formula & space group & system & functional & remark & result \\
\hline
A-La2O3 & - & oxygen-site carbon, spin-polarized, total moment 0 μB at charge state +6 and 1 μB at charge state +5, not the lowest-energy structure but a metastable one at charge state +5 & DD-r2SCAN & it has rearranged away from the named sites; one charge is never the lowest (negative U); an unsure charge correction; one vibration describes it poorly; the host also self-traps holes; such barriers missed their lab check, and real ones can be far lower & E_b (Marcus), hole capture, q = +5 1.10 eV \\
clean amorphous Al2O3 surface & - & C atom (in C2H6Ga; bonded to 3 H and Ga; one of 2 alike) of reacted GaMe3 (split into C2H6Ga (on O) and CH3 (on Al)), coverage 0.90 × 10¹⁴ cm⁻² & r2SCAN ΔSCF on r2SCAN+rVV10 geometries & not checked against measurements; one small patch, and a learned potential made the glass; other products may be lower & C 1s core-level shift relative to C bonded to 3 H and Ga in gas-phase GaMe3 -0.37 eV; initial-state component of the C 1s core-level binding energy shift, referenced to C bonded to 3 H and Ga in isolated gas-phase GaMe3 0.58 eV; ΔBE_final(C 1s) vs. gas-phase GaMe3, C with 3 H and Ga neighbours -0.95 eV \\
4H-SiC & P63mc & Mg on Si's site next to P on C's site, on the quasi-cubic site of C and the quasi-cubic site of Si, net spin 3 μB at charge +2 and 2 μB at charge +1 & DFT-r2SCAN & the spin is unsure; one charge would lose its carrier to a band; such values missed their lab check & relaxation energy in charge state +2, from the equilibrium geometry of charge state +1 0.24 eV; S (q = +2, from the q = +1 geometry) 4.0; accepting-mode phonon energy ħΩ for charge state +2, along the +2/+1 configuration coordinate 48 meV; relaxation energy in charge state +1, from the equilibrium geometry of charge state +2 0.25 eV; S (q = +1, from the q = +2 geometry) 3.9; accepting-mode phonon energy ħΩ for charge state +1, along the +2/+1 configuration coordinate 51 meV \\
O2 adsorbed on Ru(0001) precovered with 3.1 Me-amd per nm² & - & 1.59 nm² cell, Me-amd: N,N'-dimethylacetamidinate & RPBE//rev-vdW-DF2 & the same calculation in rev-vdW-DF2 missed its lab check on clean surfaces & adsorption energy (negative values indicate binding) -1.51 eV \\